First-principles data

[r²SCAN] Mo2NiAl5 (P4/mmm), neutral Ni-on-Al antisite (next to 8 Al and 4 Mo), 32-atom cell: density of states within about 0.4 eV of the Fermi level = 0.719 states/eV per atom
[MS1] TaPt3Se8 (P-3m1): density of states within about 0.4 eV of the Fermi level = 0.209 states/eV per atom